First-principles data

The recoil ejection of S from the surface of monoclinic HfO2(-111), initially bare, with O replaced by S at 3.1 per nm² (single recoil event of 7.964 eV, outermost S knocked outward at 0° to the surface normal, 2 S-Hf bonds to the substrate, 1.31 nm² supercell at 0 K) was studied in r²SCAN molecular dynamics, where its instantaneous E_k of S in the surface-normal direction at 7.99 fs equals 6.69 eV, its instantaneous E_k of S in the surface-normal direction at 17.16 fs equals 4.56 eV, its instantaneous E_k of S in the surface-normal direction at 26.46 fs equals 3.00 eV, its instantaneous E_k of S in the surface-normal direction at 40.28 fs equals 1.94 eV, its instantaneous E_k of S in the surface-normal direction at 56.77 fs equals 1.39 eV and its instantaneous E_k of S in the surface-normal direction at 74.75 fs equals 1.04 eV.